Task: estimate the r2SCAN+SOC result for Ir2ZnAl (110) (Fm-3m) (film thickness 10.6 Å).
Answer: work function 4.98 eV

Task: estimate the DFT-PBEsol result for HfFeNiSi2 (100) (I-4m2) (film thickness 7.4 Å).
Answer: work function 4.65 eV

Task: estimate the r2SCAN+SOC result for MgScPt (10-10) (P-62m) (film thickness 6.1 Å).
Answer: work function 3.56 eV

Q: What does HSE12s give for TaNb9 (110) (P4/mmm) (film thickness 4.6 Å)?
A: The work function is 4.49 eV.

Task: estimate the DFT-PBEsol result for the (110) surface of Pt4Ni5 (C2/m) (6.7 Å film).
Answer: work function 5.29 eV

Task: estimate the DFT-PBEsol result for Ti4AlC2S (11-20) (P-6m2) (film thickness 7.8 Å).
Answer: work function 3.45 eV

Task: estimate the HISS result for a (001)-oriented slab of HfTi2VO8 (roughly 10 angstroms thick, using the ordered phase's crystallographic axes, outermost oxygen atoms replaced by selenium) (remark: doubtful: this k-mesh is coarse for a metal).
Answer: work function 6.16 eV

Task: estimate the DFT-PBEsol result for a (001) film of YPt4Ge (about 14 Å thick (on the ordered crystal's own axes)).
Answer: work function 3.88 eV

Q: What does DFT-PBEsol give for the (10-10) surface of Ca3Mg3In2 (P-62m) (20.8 Å film)?
A: The work function is 3.19 eV.

Task: estimate the HSE03 result for Fe7Co2 (10-10) (P-3m1) (film thickness 13.7 Å).
Answer: work function 4.18 eV

Q: What does BLYP give for a (110) film of YScCu (about 12 Å thick (on the ordered crystal's own axes))?
A: The work function is 2.01 eV.

Task: estimate the DFT-PBEsol result for the (010) surface of La2Mo2C3 (C2/m) (8.6 Å film).
Answer: work function 2.96 eV